First-principles data

With HSE06 on r²SCAN geometries, we obtain for an interstitial Al solute atom in hydrogen-containing amorphous silicon nitride (SiN:H, 20% H) (total charge +2, E_F halfway between the band edges, sample mean over cells with the metal at each cell's lowest-energy site) (remark: not checked against measurements; the glass is a bond-switching model; charge or spin leaves the guest in some cells; the guest binds to a flaw of the glass in some cells) a solution energy relative to a free Al atom of -1.94 eV.
Calculations on an O atom (bonded to 1 In and 2 Zn; 2.80 Å from the defect) at an O vacancy holding one H (charge +1; as H on metal; the missing O was bonded to 2 In and 2 Zn; nearest metals Zn at 1.9 Å, In at 2.0 Å, In at 2.2 Å, Zn at 2.4 Å and Zn at 3.0 Å) in amorphous phase of In-Ga-Zn-O with 5:1:6 cation stoichiometry with r2SCAN (remark: not checked against measurements; a learned potential made the glass; without the cell's charged background, about 0.2 eV higher per unit of positive charge; with the core hole its sign may differ) yield an initial-state O 1s core-level shift (CLS) from the mean O binding energy in the defect-free film of 0.34 eV and an initial-state O 1s core-level shift (CLS) from the same atom's binding energy in the pristine structure of 0.10 eV.
With CCSD(T)//ωB97X-D3(BJ), we obtain for the gas-phase ion-pair formation e⁻ + InMe(OH)2 → InMe(OH)⁺ + OH⁻ + e⁻ (remark: not checked against measurements) a 0 K thermochemical limit for the reaction of 8.72 eV.
Calculations on an In atom (bonded to 4 O at 2.00 to 2.10 Å) in amorphous phase of In-Ga-Zn-O with 3:1:2 cation stoichiometry (sample 5, generated by quenching, no defect introduced) with r2SCAN (remark: such values missed their lab check, which had only other elements; a learned potential made the glass) yield a QCC C_Q for In-115 of 239 MHz and a η_Q of 0.17.